Formula	Case	Method	Remark	Result
β-Si3N4(0001) with mixed NH2 (6.0 per nm²) and NH (6.0 per nm²) termination	reaction Ni(CO)4 → Ni(CO)3* + CO (neutral ligand's displacement), 1.50 nm² cell	ωB97M-V//r2SCAN+rVV10	not checked against measurements	adsorption energy of the reactant before it reacts (negative values mean binding) -0.42 eV; reaction energy from separated reactants to separated products 0.32 eV; E(separated products, best site found) − E(separated reactants) 0.11 eV; energy of the adsorbed products relative to the separated reactants, before desorption 0.24 eV; E_des of the gaseous product 0.08 eV
bare InAs(111)B surface in its (2×2) phase	reaction AsH2C(CH3)3(g) → AsHC(CH3)3* + H* (dissociative adsorption) at two atoms of one trimer (bare As and bare As), 1.92 nm² cell	RPBE//r2SCAN+rVV10	not checked against measurements	adsorption energy of the reactant before it reacts (negative values mean binding) 0.24 eV; reaction energy relative to the separated reactants 0.68 eV
α-cristobalite SiO2(101) with 4.9 single silanols per nm²	reaction O-InMe2* + H → O-InMe* + CH4 (ligand's removal by a hydrogen atom; following O-H* + InMe3 → O-InMe2* + CH4; the grafted In is bonded to one O and one OH of the surface), 1.63 nm² cell	HSE06-D3(BJ)//r2SCAN+rVV10	not checked against measurements; an electron probably moves, or a bond changes, on adsorption; the surface has already gained unpaired spins	ΔE_ads of the pre-reaction complex (negative when bound) -0.30 eV
(0001) surface of fluorinated α-Al2O3, 10.2 F atoms/nm²	ligand transfer F* + TiCl4 → Cl* + TiFCl3, which hands Cl to a top Al atom (originally bonded to 2 O and 2 F; already with 2 Cl in place of as many F), 1.37 nm² cell	HSE06-D3(BJ)//r2SCAN+rVV10	not checked against measurements; the starting surface has a lower form	ΔE_ads before reaction (negative if bound) -0.92 eV
H-covered Ge(110) with one adatom bound to each topmost Ge	etch step (*Ge)(*GeH)2Ge• + COF2(g) → (*Ge)(*GeH)2GeF + COF(g) (the dangling bond taking F from COF2), 1.36 nm² cell	HSE06-D3(BJ)//r2SCAN+rVV10 with a ωB97M-V cluster correction	not checked against measurements	ΔE_ads prior to reaction (< 0 when bound) -0.16 eV; reaction energy from separated reactants to separated products 0.47 eV; reaction energy before product desorption (relative to isolated reactants) 0.28 eV; desorption energy of the gas-phase product 0.20 eV
fluorinated monoclinic ZrO2(-111), with 18.0 F per nm²	ligand transfer F* + SiCl(CH3)3 → Cl* + SiF(CH3)3, which hands Cl to a top Zr atom (originally bonded to 5 F and 3 O), 1.33 nm² cell	r2SCAN+rVV10	not checked against measurements; the starting site has a lower form; the surface is metastable, as it has a lower form	ΔE_ads before reaction (negative if bound) -0.61 eV; ΔE from separated reactants to adsorbed products, prior to desorption -0.58 eV; E_rxn for the most stable form of the surface found, isolated reactants to isolated products 0.01 eV
GaAs(111)A-2×2, otherwise clean	reaction AsH2C(CH3)3(g) + CH3* → AsHC(CH3)3* + CH4(g) (exchange with a surface group; the molecule's H atom bonds to the surface group's C atom, and the rest of the molecule stays on the surface) at a surface Ga atom, a neighbouring As bears H, 1.66 nm² cell	ωB97M-V//r2SCAN+rVV10	not checked against measurements	adsorption energy of the reactant before it reacts (negative values mean binding) -0.93 eV; reaction energy from separated reactants to separated products -1.01 eV; energy of the adsorbed products relative to the separated reactants, before desorption -1.22 eV; E_des of the gaseous product 0.22 eV
hydroxylated monoclinic HfO2(001), with 7.6 bridging OH per nm²	reaction O-H* + SiH(NMe2)3 → O-SiH(NMe2)2* + HNMe2 (first ligand exchange), 1.06 nm² cell	RPBE//r2SCAN+rVV10	not checked against measurements	ΔE_ads of the pre-reaction complex (negative when bound) 0.64 eV; reaction energy from separated reactants to separated products 1.29 eV; reaction energy at the best site found, after byproduct desorption and relative to the separated reactants -0.03 eV; reaction energy ΔE_r before product desorption, referenced to the separated reactants 1.29 eV; desorption energy E_des of the gaseous product -0.01 eV